Simulation summary

YScAs in No. 129; PET-MAD-S 1.6 (machine-learned potential); elastic constant C44 62.00 GPa; isotropic Poisson ratio (VRH) 0.201; polycrystalline P-wave velocity 5.447 km/s; speed of sound (shear waves, polycrystal) 3.333 km/s; Debye temperature derived from elastic moduli 388.8 K
NaCaLuH6 in P-6; PET-OMat-S (machine-learned potential); elastic constant C44 40.11 GPa; isotropic Poisson ratio (VRH) 0.198; polycrystalline P-wave velocity 4.994 km/s; speed of sound (shear waves, polycrystal) 3.065 km/s; Debye temperature derived from elastic moduli 454.3 K
CaIr2O6 in P-31m; MACE-MPA-0 (machine-learned potential); elastic constant C44 27.21 GPa; isotropic Poisson ratio (VRH) 0.344; polycrystalline P-wave velocity 4.306 km/s; speed of sound (shear waves, polycrystal) 2.101 km/s; Debye temperature derived from elastic moduli 294.5 K
RbKPtF6 in No. 149; SevenNet-0 (machine-learned potential); elastic constant C44 6.41 GPa; isotropic Poisson ratio (VRH) 0.345; polycrystalline P-wave velocity 2.479 km/s; speed of sound (shear waves, polycrystal) 1.207 km/s; Debye temperature derived from elastic moduli 145.5 K
MgZr3 in No. 187; EAM (force field); elastic constant C44 30.82 GPa; isotropic Poisson ratio (VRH) 0.345; polycrystalline P-wave velocity 4.970 km/s; speed of sound (shear waves, polycrystal) 2.416 km/s; Debye temperature derived from elastic moduli 285.7 K
Ru2PdSi2 in P4/mbm; SevenNet-0 (machine-learned potential); elastic constant C44 40.79 GPa; isotropic Poisson ratio (VRH) 0.404; polycrystalline P-wave velocity 5.337 km/s; speed of sound (shear waves, polycrystal) 2.142 km/s; Debye temperature derived from elastic moduli 302.9 K
BaRh2Cu3 in No. 191; SevenNet-0 (machine-learned potential); elastic constant C44 58.62 GPa; isotropic Poisson ratio (VRH) 0.313; polycrystalline P-wave velocity 4.248 km/s; speed of sound (shear waves, polycrystal) 2.217 km/s; Debye temperature derived from elastic moduli 284.2 K
MnNiPdS6 in No. 149; rVV10 (remark: not the ground state; doubtful: it relaxed to a cell whose proportions differ from the given one's by over 8%); elastic constant C44 15.67 GPa; maximum local spin moment 2.664 Bohr magnetons; isotropic Poisson ratio (VRH) 0.283
Mo4ZnSiC2 in No. 187; PET-MAD-S 1.6 (machine-learned potential); elastic constant C44 127.2 GPa; isotropic Poisson ratio (VRH) 0.301; polycrystalline P-wave velocity 6.121 km/s; speed of sound (shear waves, polycrystal) 3.263 km/s; Debye temperature derived from elastic moduli 461.1 K
LaRhAl5 in P4/mmm; PET-OMAD-S (machine-learned potential); elastic constant C44 58.87 GPa; isotropic Poisson ratio (VRH) 0.233; polycrystalline P-wave velocity 5.900 km/s; speed of sound (shear waves, polycrystal) 3.482 km/s; Debye temperature derived from elastic moduli 431.8 K
CdO in No. 176; DFT-PBEsol; elastic constant C44 11.09 GPa; isotropic Poisson ratio (VRH) 0.425; polycrystalline P-wave velocity 4.248 km/s; speed of sound (shear waves, polycrystal) 1.531 km/s; Debye temperature derived from elastic moduli 191.7 K; vs experiment: CdO (cubic, Fm-3m): Debye temperature = 415 K
Sc2Zr2Au in No. 139; MACE-MPA-0 (machine-learned potential); elastic constant C44 46.66 GPa; isotropic Poisson ratio (VRH) 0.315; polycrystalline P-wave velocity 4.047 km/s; speed of sound (shear waves, polycrystal) 2.104 km/s; Debye temperature derived from elastic moduli 250.0 K
CuGaSi2O6 in No. 155; SevenNet-0 (machine-learned potential); elastic constant C44 78.81 GPa; isotropic Poisson ratio (VRH) 0.406; polycrystalline P-wave velocity 7.120 km/s; speed of sound (shear waves, polycrystal) 2.830 km/s; Debye temperature derived from elastic moduli 462.4 K
Ag2Ni3As in No. 166; MACE-MPA-0 (machine-learned potential); elastic constant C44 46.02 GPa; isotropic Poisson ratio (VRH) 0.333; polycrystalline P-wave velocity 4.399 km/s; speed of sound (shear waves, polycrystal) 2.201 km/s; Debye temperature derived from elastic moduli 305.8 K
Au3Ag2In in No. 187; PET-OMat-S (machine-learned potential); elastic constant C44 29.17 GPa; isotropic Poisson ratio (VRH) 0.407; polycrystalline P-wave velocity 2.917 km/s; speed of sound (shear waves, polycrystal) 1.153 km/s; Debye temperature derived from elastic moduli 146.1 K
Sc3ZrSn2 in No. 115; PET-MAD-S 1.6 (machine-learned potential); elastic constant C44 47.55 GPa; isotropic Poisson ratio (VRH) 0.245; polycrystalline P-wave velocity 4.909 km/s; speed of sound (shear waves, polycrystal) 2.852 km/s; Debye temperature derived from elastic moduli 326.2 K
CaLaPdCu in No. 216; DFT-HSE06; elastic constant C44 21.29 GPa; isotropic Poisson ratio (VRH) 0.316; polycrystalline P-wave velocity 3.732 km/s; speed of sound (shear waves, polycrystal) 1.937 km/s; Debye temperature derived from elastic moduli 224.4 K
Hg8Se5Te3 in No. 156; DFT-PBEsol; elastic constant C44 11.43 GPa; isotropic Poisson ratio (VRH) 0.369; polycrystalline P-wave velocity 2.839 km/s; speed of sound (shear waves, polycrystal) 1.292 km/s; Debye temperature derived from elastic moduli 138.2 K
ReAlPb in No. 107; DFT-PBEsol; elastic constant C44 114.2 GPa; isotropic Poisson ratio (VRH) 0.221; polycrystalline P-wave velocity 4.468 km/s; speed of sound (shear waves, polycrystal) 2.673 km/s; Debye temperature derived from elastic moduli 340.1 K
MgAg2GeS4 in I-4; PET-OMAD-S (machine-learned potential); elastic constant C44 20.47 GPa; isotropic Poisson ratio (VRH) 0.377; polycrystalline P-wave velocity 4.468 km/s; speed of sound (shear waves, polycrystal) 1.983 km/s; Debye temperature derived from elastic moduli 238.7 K
NbRu5Si4 in No. 123; PET-MAD-S 1.6 (machine-learned potential); elastic constant C44 83.69 GPa; isotropic Poisson ratio (VRH) 0.304; polycrystalline P-wave velocity 6.275 km/s; speed of sound (shear waves, polycrystal) 3.327 km/s; Debye temperature derived from elastic moduli 470.3 K
TaRuAs in No. 216; DFT-PBEsol; elastic constant C44 83.19 GPa; isotropic Poisson ratio (VRH) 0.348; polycrystalline P-wave velocity 5.132 km/s; speed of sound (shear waves, polycrystal) 2.478 km/s; Debye temperature derived from elastic moduli 321.4 K
ScHf3N2S2 in No. 156; SevenNet-0 (machine-learned potential); elastic constant C44 67.30 GPa; isotropic Poisson ratio (VRH) 0.294; polycrystalline P-wave velocity 5.004 km/s; speed of sound (shear waves, polycrystal) 2.701 km/s; Debye temperature derived from elastic moduli 368.3 K
LiBeP in No. 194; PET-OMat-S (machine-learned potential); elastic constant C44 20.48 GPa; isotropic Poisson ratio (VRH) 0.195; polycrystalline P-wave velocity 7.495 km/s; speed of sound (shear waves, polycrystal) 4.615 km/s; Debye temperature derived from elastic moduli 627.9 K